Simulation summary

At the r²SCAN level, hexagonal B8Fe3Ta7 (P6/mmm, No. 191) shows a normalized volume derivative of the magnetic moment, (V/M)(dM/dV) of 1.45 and a K of 280 GPa.
According to r²SCAN, hexagonal C2GeInMn4 (P-6m2, No. 187) has a normalized volume derivative of the magnetic moment, (V/M)(dM/dV) of 1.30 and a K of 138 GPa.
At the r²SCAN level, orthorhombic B10CoSr2 (Pbam, No. 55) shows a normalized volume derivative of the magnetic moment, (V/M)(dM/dV) of 1.41 and a K of 160 GPa.
According to r²SCAN, orthorhombic CoNiZr2 (Amm2, No. 38) has a normalized volume derivative of the magnetic moment, (V/M)(dM/dV) of 3.95 and a K of 137 GPa.
According to r²SCAN, hexagonal Al3RuTi2 (P63/mmc, No. 194) has a normalized volume derivative of the magnetic moment, (V/M)(dM/dV) of 2.44 and a K of 149 GPa.
At the r2SCAN+rVV10 level, hexagonal NiTe2Y6 (P-62m, No. 189) shows a normalized volume derivative of the magnetic moment, (V/M)(dM/dV) of 0.50 and a K of 63.4 GPa.
According to r²SCAN, V (Pm-3n) has a normalized volume derivative of the magnetic moment, (V/M)(dM/dV) of 9.36 and a K of 190 GPa. As measured, V (Im-3m) has a bulk modulus of 161.9 GPa (isothermal).
At the r2SCAN+U level, trigonal AsNiO6Rh (P-31c, No. 163) shows a normalized volume derivative of the magnetic moment, (V/M)(dM/dV) of 0.43 and a K of 152 GPa.
According to r2SCAN+rVV10, spinel MgSe4Yb2 has a normalized volume derivative of the magnetic moment, (V/M)(dM/dV) of -0.26 and a K of 55.9 GPa.
At the r²SCAN level, tetragonal AlFe2Ga (P4/mmm, No. 123) shows a normalized volume derivative of the magnetic moment, (V/M)(dM/dV) of 0.80 and a K of 140 GPa.
At the r2SCAN+U level, monoclinic CrMnO6Sc2 (P21/c, No. 14) shows a normalized volume derivative of the magnetic moment, (V/M)(dM/dV) of 0.24 and a K of 167 GPa.
According to r²SCAN, orthorhombic Fe6Ga6Sc (Immm, No. 71) has a normalized volume derivative of the magnetic moment, (V/M)(dM/dV) of 1.15 and a K of 126 GPa.